DFT results

We ran r2SCAN meta-GGA on Au<sub>4</sub>CaLaMg<sub>2</sub> (P4/mmm) and found that its density of states at the Fermi level is 0.58 per eV per atom.
We ran r2SCAN meta-GGA on CaIn<sub>5</sub>Rh (P4/mmm) and found that its hyperbolic bandwidth is 0.00 eV and its average imaginary part of the interband relative permittivity (800–2500 nm) is 39.
We ran r2SCAN meta-GGA on the 121Sb Mössbauer spectrum of Zr5GeSb3 (P63/mcm) and found that its isomer shift (IS) at the Sb site relative to InSb is 1.86 mm/s, its nuclear quadrupole coupling constant of antimony is -3.16 mm/s, its electric field gradient V<sub>zz</sub> at Sb is 7.20 ×10²¹ V/m² and its η<sub>Q</sub>(Sb) is 0.67.
We ran r2SCAN+U on NiO<sub>6</sub>V<sub>2</sub> (C2/c) and found that its C46 is -6.0 GPa.
When AsCaN (P2<sub>1</sub>/m) is calculated with r2SCAN meta-GGA, the volume-normalized absorption cross section of a small nanosphere in water (400–700 nm) is 19 μm²/μm³ and the volume-normalized absorption cross section of a small nanosphere in water (700–1350 nm) is 3.2 μm²/μm³.
We ran HSE06 hybrid DFT on double perovskite GdO<sub>6</sub>SbSr<sub>2</sub> and found that its calculated energy gap is 5.6 eV.
We ran r2SCAN meta-GGA on Mo<sub>5</sub>Nb<sub>3</sub> (Imm2) and found that its K<sub>0</sub> is 235 GPa.
When KNaPdH4 (I-4m2) is calculated with HSE06 hybrid DFT, the calculated energy gap is 3.5 eV.